First-principles data

crystal	case	functional	shortest interfacial Si-W bond, adsorbate Si to substrate W [angstrom]
SiH3(NEt2) adsorbed on bare W(110)	coverage 0.88 per nm², intact	vdW-DF2	2.61